Calculated properties

compound  space group  case  theory  remark  result
initially bare W(110), then modified (added O: 1.2 per nm²)  -  recoil ejection of W from the surface, kick along the outward normal to the W atom, which has 10 W-W and 1 W-O bonds to the surface and lies 1.16 Å below the highest atom, 0.85 nm² cell at 0 K, one trajectory after a recoil of 11.45 eV  r2SCAN molecular dynamics  -  atomic-sphere magnetic moment of the W at t = 15.86 fs 0.00 μ_B; atomic-sphere magnetic moment of the W at t = 33.25 fs 1.37 μ_B; atomic-sphere magnetic moment of the W at t = 51.25 fs 2.41 μ_B; atomic-sphere magnetic moment of the W at t = 69.25 fs 3.04 μ_B; atomic-sphere magnetic moment of the W at t = 93.25 fs 3.30 μ_B; atomic-sphere magnetic moment of the W at t = 120.25 fs 3.79 μ_B
baddeleyite (ZrO2)  -  substitutional Ru impurity at the Zr site (Ru_Zr), charge +2, spin 1, about C1 symmetry, nucleus: Zr with 7 O at 2.04 to 2.27 Å, 3.45 Å from the atom with the most spin  r2SCAN on HSE06 geometries  hardly checked against measurements for such a metal; the ground state is unsure; the isotropic part lacks core polarization; in a test radical the isotropic part was over 25% off the all-electron value  axial hyperfine parameter b of ⁹¹Zr (defined by A∥ = a + 2b) -1.14 MHz
bare monoclinic HfO2(-111)  -  reaction TiCl4 → TiCl3* + Cl* (dissociative adsorption), 1.31 nm² cell  HSE06-D3(BJ)//r2SCAN+rVV10  r2SCAN+rVV10 missed its lab check on barriers  reaction barrier with respect to the adsorbed initial state 0.33 eV; energy of the activated complex with the isolated reactants taken as zero -3.06 eV; reverse activation barrier E_a,r 0.25 eV
monoclinic InGaZnO4  P2/m  complex formed by a substitutional Li impurity at the Zn site and a substitutional F impurity at the O site (Li_Zn–F_O), cation-ordered structure, O site coordinated by 3 In + 1 Zn, average distance 2.12 Å, total magnetic moment 1 μB for q = +1 and 0 μB for q = 0, metastable configuration for q = +1  DD-r2SCAN  such values missed their lab check  vertical PL energy, conduction band electron captured by the defect at q = +1 1.90 eV; E_abs for hole photoemission to the valence band from q = +1 (vertical) 2.18 eV
cubic Mo3Al  Pm-3n  Co diffusing by the vacancy mechanism, replacing molybdenum, with a molybdenum-site vacancy as its partner  r2SCAN meta-GGA  not checked against measurements  E_b(solute–vacancy), with E_b > 0 for attraction 0.37 eV
diffusion of the pair of substitutional C and a vacancy on Si sites along the (211) twin boundary in C11b WSi2  -  -  RPBE  not checked against measurements  ΔE_m ([1-20]) 1.48 eV; ΔE_m ([21-5]) 1.48 eV; excess migration barrier over bulk for the easiest direction -0.31 eV
wurtzite GaN  P63mc  In on Ga's site next to Zn on Ga's site, charge 0, spin 1/2, about Cs symmetry, nucleus: In with 4 N at 2.10 to 2.12 Å, part of the defect, 5.0 Å from the atom with the most spin  PBEsol on HSE06 geometries  the isotropic part lacks core polarization  Fermi contact hyperfine parameter a of ¹¹⁵In -49.6 MHz; b(¹¹⁵In) (A∥ = a + 2b) 6.72 MHz
the gas-phase oxidative addition Ru(CO)3 + HF → RuHF(CO)3  -  -  ωB97X-D3(BJ)  -  ΔS‡(298 K, 1 bar) relative to separated reactants on the singlet surface -142.9 J/(mol K); ΔE_ZPE (singlet TS minus separated reactants) -1.8 kJ mol⁻¹
gas-phase formation of Al(CH3)ClI and SiH2ICH3 from Al(CH3)2Cl and SiH2I2 via ligand exchange  -  -  ωB97X-D3(BJ)  -  d(Al–I) of the new bond in the first product 2.44 Å; MBO of the newly formed Al–I bond in product 1 1.22; net atomic charge of Al in the first product by Hirshfeld partitioning 0.50 e
thermal ABC-type ALD of Ti5Si3 (A = TiI4, B = Si2Cl6, C = H2) on Si/Ti-terminated Ti5Si3(0001)  -  doses: 10 Pa for 2 s then 100 Pa for 10 s then 100 Pa for 10 s, with 5 s purges  a mean-field microkinetic model on r2SCAN+rVV10//rev-vdW-DF2 (worse than guessing on published processes)  this model missed its lab check; some by-products' volatility is assumed; no growth of Ti5Si3, with solid TiCl3 favoured; that may be false, as this functional puts deposition too far uphill  net Si atom uptake per ALD cycle at 100 °C 0.00 atoms/nm²; net Ti atom uptake per ALD cycle at 100 °C 0.00 atoms/nm²
rock salt MgO  -  substitutional vanadium impurity at the Mg site, minimum-energy configuration at every charge state  HSE06 hybrid DFT  the supercell may bias an open shell's anisotropy; not checked against measurements  elastic dipole P at charge +1, Fermi level at the valence band maximum, with P_ij = P δ_ij (positive for expansion of the host) 0.3 eV
(101) surface of α-cristobalite SiO2 with 4.9 Q³ silanols per nm²  -  reaction O-SiHCl2* + N2O → O-SiCl2(OH)* + N2 (oxidant's insertion; following O-H* + SiHCl3 → O-SiHCl2* + HCl; the grafted Si is bonded to one O of the surface), 1.63 nm² supercell  transition-state theory on HSE06-D3(BJ)//r2SCAN+rVV10  not checked against measurements  common logarithm of the reaction rate in s⁻¹ per open site under 1 Torr of reactant gas at 100 °C -22.4; common logarithm of the reaction rate in s⁻¹ per open site under 1 Torr of reactant gas at 200 °C -17.0; common logarithm of the reaction rate in s⁻¹ per open site under 1 Torr of reactant gas at 300 °C -13.4; common logarithm of the reaction rate in s⁻¹ per open site under 1 Torr of reactant gas at 400 °C -10.9; log10 of the rate constant (s⁻¹) for reaction from the adsorbed state at 100 °C -16.1; log10 of the rate constant (s⁻¹) for reaction from the adsorbed state at 200 °C -10.1
interstitial O at the Σ5 (210)[001] symmetric tilt grain boundary in fcc Cu  -  one O atom per 0.14 nm² of boundary, pulled along its normal at 0 K with the lateral lattice held, 30-site bicrystal 3.6 Å across at its narrowest with boundaries 12 Å apart, strain counted from the clean bicrystal's length, tension positive  DFT (PBEsol)  a rearranged structure's, as it has already given way in part  normal stress at 24% strain 12.4 GPa; normal stress at 27% strain 14.3 GPa; normal stress at 28.5% strain 15.1 GPa; normal stress at 29.25% strain 15.5 GPa
rutile-phase TiO2 containing 2 Sc in place of Ti and 1 vacant O site per 8 formula units  -  lowest-energy configuration found, (110) film epitaxially strained to MoO2, space group Cm, axes of the ideal rutile cell with a ≤ b  DFT-LDA  not checked against measurements; for one orientation of the dopants; the film keeps a shear from its dopants' order; undoped rutile TiO2 comes out much too soft; includes local shifts around the defects  point-charge polarization with formal ionic charges 3.5 μC/cm2
first transition structure in the reaction where the OH⁻ anion cleaves the Si–N bond of Si(OH)3–NH2 (a molecular model of silicon nitride) in water  -  2 further explicit waters, etchant at 1 mol/L, associative path; at this point: Si-O forms  ωB97M-V/SMD//B3LYP-D4  -  Wiberg bond index (WBI) for the Si-N bond to the departing group 0.80; net atomic charge of the silicon centre from intrinsic atomic orbitals 1.84 e; leaving N atom charge (IAO) -1.06 e; Wiberg bond order (WBO) of the forming silicon–oxygen bond 0.21
amorphous Si3N4 bearing NH2 and NH, reconstructed and then loaded with 6.9 HF per square nanometre  -  recoil ejection of SiF2(NH2)(NH3) from the surface, kick along the outward normal to the group fragment of 1 Si, 2 F, 2 N and 5 H as a whole, which has 1 Si-N bond to the surface and whose Si lies 1.24 Å below the highest atom, 1.16 nm² cell at 0 K, one trajectory after a recoil of 7.98 eV, the departing fragment being the kicked atoms with any ligands that hung on them, less any that have broken away  r2SCAN molecular dynamics  may be off, as the trajectory didn't conserve energy well; a learned potential made the glass  vertical rise of the escaping fragment at 379.7 fs 3.50 Å
pristine TiN (100) facet  -  C atom (in C2H6N; bonded to 3 H and N; one of 2 alike) of the adsorbed product of the step SiH(NMe2)3 → SiH(NMe2)2* + NMe2*, adsorbate coverage of 0.86 per nm²  r2SCAN ΔSCF on r2SCAN+rVV10 geometries  not checked against measurements; the program warned about the relaxation's electronic state; the product may have lower forms; the hole is probably overscreened in this small cell  ΔBE(C 1s) vs. C bonded to 3 H and N in SiH(NMe2)3(g) (adsorbate-free surface work function added) -2.37 eV; final-state (screening) part of the C 1s shift (relative to C bonded to 3 H and N in gaseous SiH(NMe2)3, after adding the adsorbate-free surface's work function) -2.04 eV
aqueous HCl-assisted H2O2 oxidation of the Si-H bond of Si(GeH3)3-H, a cluster model for SiGe  -  microsolvated by 3 additional waters, 1 M etchant with its components preassociated, oxidation in a single step  ωB97M-V/SMD//B3LYP-D4  this method missed its lab check  ΔE_el(separated reactants → reactant complex) -24.4 kJ mol⁻¹; electronic energy change from the isolated reactants to the product complex -453.9 kJ mol⁻¹
gaseous RhOI2  -  name: diiodooxorhodium  G0W0@ωB97X-D3(BJ)//ωB97X-D3(BJ)  not checked against measurements  binding energy of occupied level 7 counted down from the HOMO, degenerate levels counted once 11.0 eV; binding energy of occupied level 8 counted down from the HOMO, degenerate levels counted once 11.3 eV; binding energy of occupied level 9 counted down from the HOMO, degenerate levels counted once 11.4 eV; binding energy of occupied level 10 counted down from the HOMO, degenerate levels counted once 11.6 eV; binding energy of occupied level 11 counted down from the HOMO, degenerate levels counted once 11.9 eV; binding energy of occupied level 12 counted down from the HOMO, degenerate levels counted once 12.2 eV
interstitial hydrogen in amorphous indium tin oxide (In:Sn = 5:1)  -  simulation cell of 155 atoms, sample ID 6  DD-PBE0 + transition-state theory with r2SCAN prefactors  a learned potential made the glass; the activation energy is too high, to judge by measurements on In-Ga-Zn oxides  log₁₀(D / cm² s⁻¹) in charge state +1 at 100 °C -17.1; log₁₀(D / cm² s⁻¹) in charge state +1 at 200 °C -13.8; log₁₀(D / cm² s⁻¹) in charge state +1 at 300 °C -11.6; log₁₀(D / cm² s⁻¹) in charge state +1 at 400 °C -10.0
amorphous ternary oxide containing gallium and zinc in a mole ratio of 1 to 2  -  Ga atom (bonded to 4 O; 3.97 Å from the defect) at an O vacancy holding one H (charge -1; as H on metal; the missing O was bonded to 3 Ga; nearest metals Ga at 1.5 Å, Ga at 1.9 Å, Ga at 2.0 Å, Zn at 2.5 Å and Zn at 3.4 Å)  LAK on r2SCAN geometries  such values missed their lab check; a learned potential made the glass; it may ionize in a larger cell; metals trap two of the electrons, and in HSE06 such forms are almost never as stable as charge +1  NQCC C_Q for Ga-71 23.7 MHz
(001)-oriented m-HfO2 (P21/c) between two platinum (110) electrodes shorted to each other  -  single-domain abrupt model, 8 cation planes, clamped to the polar phase's lattice, twofold axis a along the polar phase's long axis, fcc Pt strained to the film  PBEsol on r2SCAN+rVV10 geometries  the same calculation in HSE06 missed its lab check; the electrode is strained by up to 6.2%; an electrode reconstructed  mean of the top- and bottom-electrode barrier heights for electrons 1.94 eV; mean VBO of the two electrode interfaces (E_F − E_V) 2.11 eV
hexagonal ZnO  P6_3mc  wurtzite phase, under uniaxial compressive stress in the [0001] direction  r2SCAN meta-GGA  -  (V − V_0)/V_0 at 10% strain in compression -3.3 %; (V − V_0)/V_0 at 12% strain in compression -3.9 %
adsorbate-free Mo(110)  -  C atom (bonded to 3 H and N; one of 4 alike) of intact adsorbed Hf(NEtMe)4, adsorbate coverage of 0.65 per nm²  r2SCAN ΔSCF on r2SCAN+rVV10 geometries  not checked against measurements  core-level C 1s binding-energy shift (relative to C bonded to 3 H and N in gaseous Hf(NEtMe)4, a mean over 4 such atoms, after adding the adsorbate-free surface's work function) -0.55 eV; initial-state part of the C 1s shift (relative to C bonded to 3 H and N in gaseous Hf(NEtMe)4, a mean over 4 such atoms, after adding the adsorbate-free surface's work function) 1.80 eV; final-state (screening) part of the C 1s shift (relative to C bonded to 3 H and N in gaseous Hf(NEtMe)4, a mean over 4 such atoms, after adding the adsorbate-free surface's work function) -2.35 eV
amorphous ternary oxide containing indium and gallium in a mole ratio of 1 to 2  -  In atom (bonded to 5 O and 1 H; to 5 O without the defect; 2.05 Å from the defect) at an O vacancy holding one H (charge +1; as H on metal; the missing O was bonded to 1 In and 2 Ga; nearest metals Ga at 1.8 Å, Ga at 1.9 Å, In at 2.1 Å, Ga at 3.0 Å and Ga at 3.3 Å)  r2SCAN meta-GGA  such values missed their lab check, which had only other elements; a learned potential made the glass  ¹¹⁵In C_Q 275 MHz; asymmetry parameter η of the electric field gradient tensor 0.44
tetragonal MgZnSe2  P-4m2  substitutional I impurity at the Se site (I_Se), ordered phase of the alloy  r2SCAN+rVV10  -  Q_Bader(I), q = +1 -0.68 e
HfZrO4  Pc  complex formed by a substitutional N impurity at the O site and a substitutional La impurity at the Hf site (N_O–La_Hf), ordered phase of the alloy, minimum-energy defect configuration at each q  DD-r2SCAN  not checked against measurements  lowest principal value of the force dipole tensor at defect charge q = 0 (positive when it dilates the crystal) 14.2 eV; P_2 (q = 0), elastic dipole tensor eigenvalue with P_1 ≤ P_2 ≤ P_3 (positive for expansion) 17.0 eV; largest eigenvalue of the defect force-dipole tensor at charge 0 (positive when the defect expands the lattice) 30.1 eV
the aqueous cleavage of the Si-Si bond of SiH(SiH3)(OH)-SiH3 (a cluster model of silicon) by NH2O⁻  -  3 further explicit waters, etchant at 1 mol/L, associative path  B3LYP-D4/C-PCM  this method missed its lab check  ΔG(lower → upper point) at T = 25 °C using the barrier-determining pair from ωB97M-V 55.2 kJ mol⁻¹
reaction Rh(EtCp)(cod)* → Rh(cyclo[C(CHCH3)CHCHCHCH])(cod)* + H* on Rh(211) precovered with 7.3 CO per nm²  -  1.78 nm² cell, cod: 1,5-cyclooctadiene  RPBE//rev-vdW-DF2  the barrier may be too high, as the path starts above the reactants' lowest state; the reactant is unbound in this method, so this means little  energy barrier for the surface reaction from the adsorbed initial state 2.27 eV
gas-phase dissociative electron attachment e⁻ + RuH(iPr-amd)(CO)2 → RuH(iPr-amd)(CO)⁻ + CO  -  iPr-amd: N,N'-diisopropylacetamidinato  ωB97M-V//ωB97X-D3(BJ)  not checked against measurements  0 K thermochemical threshold energy 0.63 eV
amorphous ternary oxide containing gallium and zinc in a mole ratio of 1 to 5  -  Zn atom (bonded to 4 O; 2.81 Å from the defect) at an O vacancy (charge +2; the missing O was bonded to 1 Ga and 2 Zn; nearest metals Zn at 2.0 Å, Zn at 2.7 Å, Ga at 2.7 Å, Zn at 2.8 Å and Zn at 3.0 Å)  HSE06 on r2SCAN geometries  such values missed their lab check; a learned potential made the glass; includes a lasting rearrangement of the glass  ⁶⁷Zn quadrupole coupling constant (C_Q) -24.0 MHz
α-Al2O3  R-3c  Ge on Al's site next to Hf on Al's site, in its lowest form at each charge  HSE06 hybrid DFT  not checked against measurements  P_min (q = -2, E_F at VBM), lowest principal value of the elastic dipole tensor P_ij (P > 0 for expansion) 17.8 eV; elastic dipole P_mid (intermediate eigenvalue, positive for outward expansion of the crystal), charge -2, E_F = VBM 61.6 eV; highest principal component of the elastic dipole tensor, P_max (charge state -2, Fermi level at the valence band maximum, positive for expansion of the host) 61.6 eV